When Al4As3Sb (space group R3m) is calculated with DFT (PBE) (remark: without LO-TO splitting), the top optical phonon is 366 cm⁻¹.

When Pb3HgSeTe3(010) surface (space group Amm2) (18.2 Å film) is calculated with DFT (PBEsol), the surface energy is 0.36 J/m².

When LiCuClBr(11-20) surface (space group P3m1) (3.9 Å film) is calculated with DFT (PBE) (remark: doubtful: it includes the strain energy of another functional's geometry), the surface energy is 0.06 J/m².

When a Zn-on-Ni substitution in Fe3CoNi2 (space group Pmmm) (1 in 12) is calculated with PET-OMat-S (machine-learned potential), the substitution energy is 0.06 eV.